The band of the bend of CH bonded to two C and Ru (mixed with the C-C stretch of CH bonded to two C and Ru; the highest in wavenumber of 6 such; 2 modes per cell) at the reacting site after the step RuCp2 → Ru(C5H5)* + C5H5* on Ta(110) with no preadsorbed species (computational cell 1.2 nm² in area) was studied in rev-vdW-DF2 (remark: not checked against measurements; the product may have lower forms), where its surface-normal component of the infrared intensity per cell equals 0.1 km/mol.